| Formula | Symmetry | Theory | Result |
|---|---|---|---|
| AgAu4 | I4/m | linear response in PBEsol | electron-phonon coupling strength 0.16 |
| BaCd5 | P6/mmm | PBEsol | ΔH_f -0.26 eV/atom |
| rhombohedral potassium hexafluoroarsenate | R-3 | HSE06 | calculated minimum direct band gap 8.43 eV |
| mercuric bromide | Cmc2_1 | r2SCAN | maximum eigenvalue of the hole effective-mass tensor 3.26 m_0; splitting between the top two valence bands at the VBM 0.35 eV; smallest vertical gap to the next band up among states near the conduction band edge 0.97 eV; smallest energy separation to the next band among states near the valence band maximum 0.00 eV; average effective mass of the heavier carrier (r2SCAN) 1.87 m_0; ⟨m*⟩(heavier carrier)/⟨m*⟩(lighter carrier) in r2SCAN 4.66 |